DFT results

formula & symmetry & system & method & remark & result \\
\hline
Ta11MoIr12 & Cm & - & HSE & - & mean density of states in a window of roughly ±0.4 eV centred on EF 0.575 states/eV per atom \\
ZrFeCo4 & F-43m & - & HSE & - & largest local spin magnetic moment μ_spin 3.321 Bohr magnetons \\
NbSnS3Se & P3m1 & As dopant on a S site (AsS) (site 6 of 6), 1/18 substitution & optB88-vdW & - & mean density of states in a window of roughly ±0.4 eV centred on EF 0.349 states/eV per atom \\
Sc4TiAs5 & I4/m & (110) surface plane, 11.9 Å thick layer & r²SCAN & - & mean density of states in a window of roughly ±0.2 eV centred on EF 0.299 states/eV per atom \\
Si2Se & Cmcm & sheet, 1 layer & HSE & - & E_vac − E_CBM 4.45 eV \\
NaCrF6 & Fm-3m & (001) surface, 4.1 Å film & LDA & doubtful: it includes the strain energy of another functional's geometry & surface energy 0.14 J m-2 \\
Hf4GeSi & P4/mcc & V substituting for Hf, 1 in 16 & GGA-PBEsol & - & substitutional energy 1.04 eV \\
Sr4O3F2 & C2/m & (010) surface plane, 7.2 Å thick layer & LDA & - & E_vac − E_CBM 1.02 eV \\
CaHfNi2 & P4/mmm & - & PET-OMat-S (machine-learned potential) & - & volume 18.1 Å^3/atom \\
HoNiGe2 & Cmcm & (001) surface plane, 4.1 Å thick layer & PBEsol+DMFT & - & largest screened d-shell local moment in the paramagnetic phase 0.107 Bohr magnetons; largest unscreened (instantaneous) d-shell local moment 1.004 Bohr magnetons; quasiparticle mass enhancement 1/Z 1.165 \\
Nb4V3C2N5 & Imm2 & Ta dopant on a Nb site (Ta_Nb) (site 3 of 4), with 25% tantalum & GGA-PBEsol & - & unit-cell edge length a 3.027 Å; unit-cell edge length b 4.302 Å; unit-cell parameter c 21.21 Å; average distance from the impurity site to the 6 nearest atoms 2.161 Å; volumetric strain based on volume per atom -0.002 % \\
Ba4Ni7PtP12 & P-1 & - & GGA-PBEsol & - & mixing energy relative to BaPt2P3 and BaNi2P3 in the P21/c structure 1.631 meV atom⁻¹ \\
MgZn2Se2S & Cm & - & r²SCAN & - & strong optical absorption onset E_onset at 10 μm⁻¹ 3.793 eV; optical reflectivity at a wavelength of 589 nm 18.38 %; refractive index at a wavelength of 589 nm 2.501; extinction coefficient k at 589 nm 0.000; refractive index at a wavelength of 193 nm 2.253; extinction coefficient k at 193 nm 1.945 \\
HfGeSiN4 & I212121 & neutral Ge-on-Si antisite, 28-atom cell, from the pure elements & HSE & doubtful: it includes the strain energy of another functional's geometry & formation energy E_f 2.64 eV \\
MgZr4InC2 & P-6m2 & Zn dopant on an In site (ZnIn), 1/4 substitution & HSE & - & mean density of states in a window of roughly ±0.4 eV centred on EF 0.441 states/eV per atom \\
RuNi2Cu2 & R-3m & - & LDA & - & mean density of states in a window of roughly ±0.2 eV centred on EF 0.879 states/eV per atom \\
MnTeMoO6 & - & sheet & GGA-PBEsol & - & largest local spin magnetic moment μ_spin 4.193 Bohr magnetons \\
K2RuO2F4 & C2/m & N dopant on an O site (NO), 1/8 substitution & r²SCAN & - & unit-cell edge length a 9.681 Å; unit-cell edge length b 5.933 Å; unit-cell parameter c 4.624 Å; mean distance between the dopant and the closest atom 1.656 Å; volumetric strain based on volume per atom 1.181 % \\
La3Rh2AgIn3 & P31m & neutral antisite Rh on the La sublattice (RhLa), 27-atom cell, chemical potentials of the pure elements & GGA-PBEsol & - & formation energy E_f 2.58 eV \\
TiCoGe & Pnma & (100) surface, 6.1 Å film & BEEF-vdW & - & calculated electronic band gap 0.00 eV \\
Li4Si2SeS5 & Cm & - & PET-OMAD-S (machine-learned potential) & - & polycrystalline shear modulus in the Voigt-Reuss-Hill approximation 15.90 GPa; polycrystalline Young's modulus (Hill) 41.58 GPa; highest Γ-point phonon frequency of the simulation cell 580.5 cm⁻¹; mixing energy relative to Li2SiS3 and Li2SiSe3 in the Cmc21 structure 1.015 meV atom⁻¹; ν (Hill average) 0.307; vL (polycrystal) 5.027 km s⁻¹ \\
Mg5Sc4 & I4/mmm & - & MACE-MPA-0 (machine-learned potential) & - & E_form -0.02 eV/atom \\
MoPt2Cu & P4/mmm & - & EAM (force field) & - & C44 74.35 GPa; ν (Hill average) 0.388; vL (polycrystal) 4.024 km s⁻¹; vt (polycrystal) 1.723 km s⁻¹; elastic-constant Debye temperature TD 238.7 K \\
NbRu2Ni & P4/mmm & Ta substituting for Nb, 1 in 8 & r²SCAN & - & mean density of states in a window of roughly ±0.4 eV centred on EF 0.778 states/eV per atom \\
Hf2GeSb & R3m & Bi dopant on a Sb site (BiSb), 1/13 substitution & r²SCAN & - & mean density of states in a window of roughly ±0.4 eV centred on EF 0.470 states/eV per atom \\
W2Mo7Pt3 & Pm & Hf dopant on a W site (HfW) (site 2 of 2), 1/4 substitution & r²SCAN & - & substitutional energy -0.74 eV \\
BaSrZrTiO6 & F-43m & - & GGA-PBEsol & doubtful: the cell and its end members may not have kept one structure & mixing energy relative to Ba2ZrTiO6 and Sr2ZrTiO6 in the Fm-3m structure 3.496 meV atom⁻¹ \\
InN & F-43m & P substituting for N, 1 in 16 & PET-OMat-S (machine-learned potential) & - & substitutional energy 0.37 eV \\
PbAt2 & R-3m & - & LDA & - & calculated Eg^dir 1.460 eV \\
Sn4S6SeTe & P3m1 & Sb dopant on a Sn site (SbSn) (site 4 of 4), 1/16 substitution & LDA & doubtful: it includes the strain energy of another functional's geometry & substitutional energy 0.93 eV \\
Ti2AlN MAX phase & - & - & r²SCAN+SOC & - & mean density of states in a window of roughly ±0.4 eV centred on EF 0.424 states/eV per atom \\
BaPdO3 & P63mc & - & GGA-PBEsol & - & electron band mass 1.50 mₑ \\